Calculations on the tetragonal Y2Ni2Sn (100) surface in P4/mbm (t_film = 7.3 Å) with WC yield a N(E) within ~0.2 eV of E_F of 0.730 states/eV per atom.
Calculations on tetragonal WCr in P4/nmm with DFT-LDA yield a N(E) within ~0.2 eV of E_F of 0.676 states/eV per atom and an average v_F of 3.748 10⁵ m/s.
Calculations on cubic Hf2CuGa in Fm-3m with mBEEF yield a N(E) within ~0.2 eV of E_F of 0.324 states/eV per atom and an average v_F of 3.527 10⁵ m/s.
Calculations on the monoclinic Ta6Nb5 (001) surface in C2/m (t_film = 18.5 Å) with vdW-DF3-opt1 yield a N(E) within ~0.2 eV of E_F of 1.386 states/eV per atom.
Calculations on the monoclinic V2O3 (100) surface in C2/m (t_film = 19.9 Å) with HSEsol yield a N(E) within ~0.2 eV of E_F of 0.283 states/eV per atom.
With DFT (PBEsol), we obtain for the monoclinic Li2Ta3N5 (110) surface in C2/m (t_film = 7.7 Å) a N(E) within ~0.2 eV of E_F of 0.094 states/eV per atom.
With DFT (PBEsol), we obtain for the monoclinic La6SbTe3S2 (010) surface in C2/m (t_film = 13.0 Å) a N(E) within ~0.2 eV of E_F of 0.546 states/eV per atom.
With r2SCAN+rVV10, we obtain for the tetragonal LaNiAgSi2 (100) surface in P4/nmm (t_film = 6.3 Å) (remark: doubtful) a N(E) within ~0.2 eV of E_F of 0.668 states/eV per atom.
With r2SCAN meta-GGA, we obtain for rhombohedral InAu2SbBi2 in R3m a N(E) within ~0.2 eV of E_F of 0.468 states/eV per atom.
Calculations on tetragonal WPtAu in P4/nmm with vdW-DF3-opt2 yield a N(E) within ~0.2 eV of E_F of 0.430 states/eV per atom.
With HSE06 hybrid DFT, we obtain for a (110) film of IrCoAl2 (approx. thickness 10 Å, Si instead of the outermost Al) a N(E) within ~0.2 eV of E_F of 0.195 states/eV per atom.
With SOGGA, we obtain for the tetragonal CuAl2Se4 (101) surface in I-42m (t_film = 9.5 Å) a N(E) within ~0.2 eV of E_F of 0.643 states/eV per atom.
With TASK, we obtain for orthorhombic ScPdCu in Cmcm a N(E) within ~0.2 eV of E_F of 0.609 states/eV per atom.
With AM05, we obtain for the tetragonal La4YGa5 (110) surface in P4/mmm (t_film = 7.8 Å) a N(E) within ~0.2 eV of E_F of 1.171 states/eV per atom.
With r2SCAN meta-GGA, we obtain for the (010) surface of HfPtSi2 in Pmn21 (5.7 Å film) (remark: doubtful) a N(E) within ~0.2 eV of E_F of 0.355 states/eV per atom.
With rev-vdW-DF2, we obtain for a sheet of monoclinic ordered Zr0.5Ti0.5Te2 in C2/m (2 layers thick) a N(E) within ~0.2 eV of E_F of 0.362 states/eV per atom.
With SCAN+rVV10, we obtain for Ra2Sn in Fm-3m (remark: doubtful) a N(E) within ~0.2 eV of E_F of 0.238 states/eV per atom.
Calculations on the Ga-III (110) surface (t_film = 6.0 Å) with DFT-LDA (remark: doubtful) yield a N(E) within ~0.2 eV of E_F of 0.445 states/eV per atom.
Calculations on the orthorhombic ZrAuAl2 (010) surface in Cmcm (t_film = 15.3 Å) with HSE06 hybrid DFT yield a N(E) within ~0.2 eV of E_F of 0.456 states/eV per atom.
With rev-vdW-DF2, we obtain for orthorhombic NbAu2 in Cmcm a N(E) within ~0.2 eV of E_F of 0.571 states/eV per atom.
Calculations on monoclinic Ca3Ga4Si2 in C2/m with r2SCAN meta-GGA yield a N(E) within ~0.2 eV of E_F of 0.266 states/eV per atom.
With r2SCAN meta-GGA, we obtain for the (110) surface of Ta2WMo3N4 in P4mm (8.5 Å film) a N(E) within ~0.2 eV of E_F of 0.380 states/eV per atom.
With BEEF-vdW, we obtain for the orthorhombic TaNb2Ge6 (001) surface in C222 (t_film = 13.5 Å) a N(E) within ~0.2 eV of E_F of 0.660 states/eV per atom.
With r2SCAN+D3(BJ)-ATM, we obtain for tetragonal Sc3BiTe2 in I4/mmm a N(E) within ~0.2 eV of E_F of 0.623 states/eV per atom.